Computed values

1. SnGe (tin germanide) (space group Cm): BEEF-vdW density of states within about 0.4 eV of the Fermi level 0.098 states/eV per atom
2. TaMn3 (space group P3m1): DFT (r2SCAN) (remark: not the ground state) density of states within about 0.4 eV of the Fermi level 0.879 states/eV per atom, spin polarisation near the Fermi level 33.08 %, largest spin moment on one atom 3.437 μB